Si (Fd3̄m, no. 227), ordered alloy formed by replacing 1 out of every 32 Si atoms with B, neutral Si₃₁B supercell, space group I4̄3m, uniaxial tension along [111], all other stress components relaxed by DFT-PBEsol (remark: not checked against measurements; earlier instabilities weren't tested) → ideal tensile strength σ_ideal at the first Cauchy stress maximum 21.2 GPa, engineering strain at the peak of the tensile stress–strain curve 18.7 %, relative change in ideal tensile strength (ITS) compared with the undoped material 4.9 %
AlN (P6₃mc, no. 186), ordered alloy formed by replacing 1 out of every 8 Al atoms with Mn, wurtzite, charge-neutral Al₇MnN₈ supercell, space group P3m1, uniaxial tension along [0001], other stress components relaxed by DFT-PBEsol (remark: not checked against measurements; earlier instabilities weren't tested) → ideal tensile strength σ_ideal at the first Cauchy stress maximum 38.5 GPa, engineering strain at the peak of the tensile stress–strain curve 17.5 %, relative change in ideal tensile strength (ITS) compared with the undoped material -6.4 %
RuAl (Pm3̄m, no. 221), relaxed [100] tensile loading at a fixed hydrostatic pressure of 4 GPa, with the pressurized crystal as the stress and strain reference by DFT-PBEsol (remark: not checked against measurements) → ideal tensile strength σ_ideal at the first Cauchy stress maximum 24.8 GPa, engineering strain at the peak of the tensile stress–strain curve 15 %
Bi_Cu substitutional defect at the Σ5(310)[001] STGB in fcc Cu, one Bi atom per 0.20 nm² of GB area, tension normal to the GB at 0 K, lateral lattice parameters fixed, 40-site bicrystal, minimum width 3.6 Å, GB spacing 12 Å by DFT (r2SCAN) (remark: not checked against measurements; usually a few % past an instability) → ideal tensile strength (maximum normal stress) 10.9 GPa